Simulation summary

At the r2SCAN meta-GGA level, AgSn₄ (space group Ccce, No. 68) (remark: doubtful) shows a density of states within about 0.2 eV of the Fermi level of 0.448 states/eV per atom.

According to vdW-DF3-opt2, Co₂Sb₂Zr (space group P3̄m1, No. 164) has a density of states within about 0.2 eV of the Fermi level of 0.800 states/eV per atom.

According to WC, Ti2SiGe (space group C2/m) (-1% biaxial strain in the (100) plane) has a density of states within about 0.2 eV of the Fermi level of 0.557 states/eV per atom.

At the HSE12s level, C₃OTi₄ (space group Cmmm, No. 65) shows a density of states within about 0.2 eV of the Fermi level of 0.227 states/eV per atom.

At the r2SCAN+rVV10 level, HfIrPd (space group Cmcm, No. 63) shows a density of states within about 0.2 eV of the Fermi level of 0.525 states/eV per atom.

According to DFT-LDA, CuPdZr₂ (space group P4/mmm, No. 123) (uniaxial ε_[110] = +2%, ε_⊥ = 0) has a density of states within about 0.2 eV of the Fermi level of 1.124 states/eV per atom and a mean Fermi velocity of 3.212 10⁵ m/s.

At the AM05 level, Bi₂HfSb (space group Cmc2₁, No. 36) shows a density of states within about 0.2 eV of the Fermi level of 0.494 states/eV per atom.

At the BLYP level, Co4CuAl3 (space group R-3m) shows a density of states within about 0.2 eV of the Fermi level of 0.667 states/eV per atom.

According to rSCAN, FeNiPtTi (space group P4mm, No. 99) has a density of states within about 0.2 eV of the Fermi level of 0.760 states/eV per atom, a mean Fermi velocity of 3.278 10⁵ m/s, a spin polarisation near the Fermi level of -65.71 % and a largest spin moment on one atom of 2.979 μB.

According to r2SCAN meta-GGA, W2Si (space group P-31m) (+1% biaxial strain in the (0001) plane) has a density of states within about 0.2 eV of the Fermi level of 0.399 states/eV per atom, an energy relative to the unstrained cell of 2.203 meV/atom and a mean in-plane stress, positive in tension of 1.934 GPa.

According to mTASK, B2 CoFe (space group Pm3̄m, No. 221) (-0.8% strain applied along the [001] axis) has a density of states within about 0.2 eV of the Fermi level of 0.203 states/eV per atom, a mean Fermi velocity of 9.753 10⁵ m/s, a spin polarisation near the Fermi level of 10.79 % and a largest spin moment on one atom of 3.032 μB. Experiment gives unstrained CoFe (Pm-3m) an ordered moment of 2.9 μB (for Fe).

At the DFT (PBEsol) level, Cu4NiCd (space group P4/mmm) shows a density of states within about 0.2 eV of the Fermi level of 0.365 states/eV per atom.

According to r2SCAN-L, CrPt₆W (space group P6̄m2, No. 187) has a density of states within about 0.2 eV of the Fermi level of 1.033 states/eV per atom, a spin polarisation near the Fermi level of 27.55 % and a largest spin moment on one atom of 3.222 μB.

According to r2SCAN meta-GGA, Au2AsBi (space group I-42d) has a density of states within about 0.2 eV of the Fermi level of 0.491 states/eV per atom.

At the DFT-LDA level, CoCu₄Nb (space group F4̄3m, No. 216) (biaxial ε_∥ = -3%, (001) plane) (remark: doubtful: the average over energy may be far from the value at the Fermi level itself, and can even change the other way) shows a density of states within about 0.2 eV of the Fermi level of 0.401 states/eV per atom.

According to PBEsol+SOC, Co₄PtSi₅ (space group P4/m, No. 83) has a density of states within about 0.2 eV of the Fermi level of 0.668 states/eV per atom, a largest spin moment on one atom of 0.291 μB and a largest orbital moment on one atom, in size of 0.005 μB.

According to r2SCAN+rVV10, Co₂In₂SbSn (space group R3m, No. 160) has a density of states within about 0.2 eV of the Fermi level of 0.660 states/eV per atom.

At the BLYP level, MgHg2Te3 (space group P-3m1) (on the lattice of CdHg2Te3) shows a density of states within about 0.2 eV of the Fermi level of 0.613 states/eV per atom.

According to DFT (PBEsol), C₂TaV₂ (space group Immm, No. 71) (same cell size and shape as ZrV₂C₂) has a density of states within about 0.2 eV of the Fermi level of 0.464 states/eV per atom.

At the PBEsol+SOC level, PtW₃ (space group Pm3̄n, No. 223) (same cell size and shape as V₃Pt) (remark: doubtful) shows a density of states within about 0.2 eV of the Fermi level of 0.815 states/eV per atom.

At the DFT (PBEsol) level, Ti2RuC (space group P63/mmc) shows a density of states within about 0.2 eV of the Fermi level of 0.700 states/eV per atom, a shear modulus (Hill average) of 76.92 GPa, a Young's modulus (Hill average) of 206.8 GPa, an elastic constant C11 of 383.6 GPa, an elastic constant C12 of 133.6 GPa and an elastic constant C13 of 136.5 GPa.

According to AM05, FeNi₂Ta (space group P4/mmm, No. 123) has a density of states within about 0.2 eV of the Fermi level of 0.913 states/eV per atom, a mean Fermi velocity of 1.850 10⁵ m/s, a spin polarisation near the Fermi level of -70.54 % and a largest spin moment on one atom of 0.814 μB.

According to DFT (PBEsol), BiTeU (space group P4/nmm, No. 129) (biaxial ε_∥ = +3%, (001) plane) has a density of states within about 0.2 eV of the Fermi level of 2.652 states/eV per atom, a spin polarisation near the Fermi level of 90.25 %, a largest spin moment on one atom of 2.522 μB, an energy relative to the unstrained cell of 25.76 meV/atom and a mean in-plane stress, positive in tension of 4.471 GPa.

At the OFR2 level, dinickel phosphide (space group P4₂/mnm, No. 136) shows a density of states within about 0.2 eV of the Fermi level of 0.779 states/eV per atom.

According to LAK, TaPt3 (space group Pm-3m) (+1% biaxial strain in the (110) plane) has a density of states within about 0.2 eV of the Fermi level of 1.159 states/eV per atom and a mean Fermi velocity of 2.641 10⁵ m/s.

According to DFT (PBEsol), hcp Cd (space group P63/mmc) (at 3 GPa) has a density of states within about 0.2 eV of the Fermi level of 0.252 states/eV per atom.

At the vdW-DF-C09 level, AlInN₂ (space group P2₁/m, No. 11) shows a density of states within about 0.2 eV of the Fermi level of 0.201 states/eV per atom.

At the HSE03 level, IrLaPtSi₂ (space group P4/nmm, No. 129) shows a density of states within about 0.2 eV of the Fermi level of 0.272 states/eV per atom.

According to r2SCAN meta-GGA, V4Mn5 (space group I4/mmm) has a density of states within about 0.2 eV of the Fermi level of 0.854 states/eV per atom.

According to MS2, Au₃Ga₂Sr (space group P6/mmm, No. 191) has a density of states within about 0.2 eV of the Fermi level of 0.427 states/eV per atom.

At the optB88-vdW level, CoNi₅ (space group C2/m, No. 12) (under biaxial strain of +2% in the (001) plane, other dimensions fixed) shows a density of states within about 0.2 eV of the Fermi level of 1.350 states/eV per atom, a spin polarisation near the Fermi level of -76.22 % and a largest spin moment on one atom of 1.704 μB.

According to r2SCAN+SOC, Mo₅N₃W (space group P3m1, No. 156) (biaxial ε_∥ = +3%, (0001) plane) has a density of states within about 0.2 eV of the Fermi level of 0.611 states/eV per atom, an energy relative to the unstrained cell of 34.87 meV/atom and a mean in-plane stress, positive in tension of 13.85 GPa.